Simulation summary

r2SCAN meta-GGA predicts that KAgTa2Si4O14 (space group P21) has a formation enthalpy of -2.8 eV/atom.
r2SCAN meta-GGA gives TlCr<sub>3</sub>V<sub>2</sub>S<sub>8</sub> (space group Cm) a formation enthalpy of -1.1 eV/atom.
r²SCAN+rVV10 predicts that La<sub>2</sub>Bi (space group I4/mmm) has a formation enthalpy of -0.9 eV/atom.
r²SCAN+U predicts that delafossite AgCoO2 (space group R-3m) has a formation enthalpy of -0.9 eV/atom.
r2SCAN meta-GGA gives BiIrTe<sub>6</sub> (space group R-3) a formation enthalpy of -0.1 eV/atom.
HSEsol gives LiAlTiO<sub>4</sub> (space group Imma) a formation enthalpy of -3.1 eV/atom.
r²SCAN+rVV10 predicts that double perovskite cesium sodium bismuth chloride has a formation enthalpy of -1.9 eV/atom.
r²SCAN+rVV10 predicts that LiGa<sub>3</sub>SnP<sub>4</sub> (space group P3m1) has a formation enthalpy of -0.5 eV/atom.
r2SCAN meta-GGA predicts that ordered AgZnGe<sub>0.5</sub>Si<sub>0.5</sub>Te<sub>3</sub> (space group P2<sub>1</sub>) has a formation enthalpy of -0.2 eV/atom.
r²SCAN+rVV10 predicts that SrHfAs<sub>2</sub> (space group R-3m) has a formation enthalpy of -1.3 eV/atom.
r2SCAN meta-GGA gives D019 Ni<sub>3</sub>Sn a formation enthalpy of -0.1 eV/atom. When it is measured, the formation enthalpy is -93.8 kJ/mol (LT, 298 K).
r2SCAN meta-GGA gives MgRhIn (space group Fdd2) a formation enthalpy of -0.4 eV/atom.